compound; space group; system; method; remark; result
CHOH* → HCO* + H* on the Si-terminated C54-TiSi2(111) surface; -; -; optB88-vdW//rev-vdW-DF2; the same calculation in rev-vdW-DF2 missed its lab check; forward activation barrier from the adsorbed reactant 0.54 eV
single Sb atom on freestanding monolayer 1H-WS2 with one W and three adjacent S atoms removed from the upper face; -; initial adsorption site, atom arriving from below; r2SCAN+rVV10; this method missed its lab check; out-of-plane position relative to the sheet centre plane -2.18 Å
baddeleyite-type HfO2; -; nitrogen in an interstitial position, charge +2, spin 1/2, about C1 symmetry, nucleus: Hf with 7 O at 2.03 to 2.43 Å, 3.28 Å from the atom with the most spin; HSE; the isotropic part lacks core polarization; "A_iso(¹⁷⁷Hf) 10.1 MHz; ¹⁷⁷Hf dipolar HFC A_dip (A∥ = A_iso + 2A_dip) 1.19 MHz"
bare InP(110) surface; -; "C atom (in C6H18HfN3; bonded to 3 H and N; one of 6 alike) of the adsorbed product of the step Hf(NMe2)4 → Hf(NMe2)3* + NMe2*, surface coverage 0.68 nm⁻²"; PBEsol ΔSCF on r2SCAN+rVV10 geometries; "its lab check passed, but had no case like this; the product may have lower forms"; C 1s XPS peak position on a binding-energy scale zeroed at the adsorbate-free surface's vacuum level and calibrated with one measured line 290.88 eV
CH3C(CH3)NCHC_ads → CH3C(CH2)NCHC_ads + H_ads on silicon-terminated CoSi2(111); -; -; r2SCAN+rVV10//rev-vdW-DF2; not checked against measurements; ΔE_rxn (species adsorbed separately) 0.01 eV
AlN; #186; wurtzite, at a fixed hydrostatic pressure of 8 GPa; RPBE; -; "unit cell dimension a 3.107 Å; c lattice constant 4.970 Å"
CoSi; #198; Si randomly substituted for Co, c = 3.1/100 per lattice site, or 6% relative to Co sites only; LDA on PBEsol geometries; -; N(E_F) 0.39 states/(eV atom)
Ru; #194; under uniaxial strain perpendicular to (10-10), in-plane lattice parameters fixed; GGA-PBEsol; -; "Cauchy stress at 1.2% tensile strain 7.11 GPa; Cauchy stress at 3% tensile strain 16.5 GPa; Cauchy stress at 6% tensile strain 29.4 GPa; Cauchy stress at 9% tensile strain 38.8 GPa; Cauchy stress at 12% tensile strain 45.4 GPa"
TiAl; #123; migration of the fluorine interstitial, F surrounded by 1 Al and 2 Ti at the rate-determining saddle point for three-dimensional diffusion; r²SCAN; run without spin, though r2SCAN would give the crystal moments; "partial charge on fluorine from Bader analysis -0.99 e; Bader atomic volume of fluorine 9.6 Å^3"
organosilica glass (SiCOH) with equimolar CH3 and Si (model composition Si22C22O33H66); -; one Ne atom, lowest-energy site in one cell, centered 2.48 Å from the nearest atom of the pristine glass, shortest contact Ne–H 2.69 Å; r2SCAN+rVV10; "not checked against measurements; the glass is a bond-switching model"; "insertion energy (from the gas phase, negative when bound) -0.12 eV; zero-point correction to the dissolution energy 0.01 eV"
wurtzite Al0.67Sc0.33N alloyed with Lu at 16.7% of the cation sites; -; zero pressure, one Al24Sc16Lu8N48 SQS; HSE; -; longitudinal bulk acoustic wave velocity along the c axis, open circuit 6.89 km/s
gaseous CoCl2(OH2)⁺; -; quintet, cation of: aquadichlorocobalt; ωB97M-V//ωB97X-D3(BJ); the triplet is spin-contaminated, so the true gap may differ much; triplet–quintet electronic energy gap, E(triplet) − E(quintet) 0.43 eV